compound  case  method  remark  result
V_Ga near the a-Al2O3/a-InGa3Zn2O8 interface  z = 2.2 Å into amorphous InGa3Zn2O8, with z = 0 at interface 1  TASK  one site in one model; a metastable level in HSE06; the glass itself may hold the carrier; the defect moves or rebonds away from this site; includes a wider rearrangement of the stack; the same calculation in HSE06 missed its lab check  (-1/-2) charge transition level above the VBM of amorphous InGa3Zn2O8 0.95 eV
oxygen vacancy with incorporated hydrogen near the interface between amorphous HfO2 and the amorphous InGa3Zn2O8 beneath it  z = 2.0 Å into amorphous HfO2, with z = 0 at interface 1  HISS  one site in one model; one charge is only metastable; the passivant doesn't stay bonded at the defect; includes a wider rearrangement of the stack; the same calculation in HSE06 missed its lab check  (+3/+1) charge transition level above the VBM of amorphous InGa3Zn2O8 4.66 eV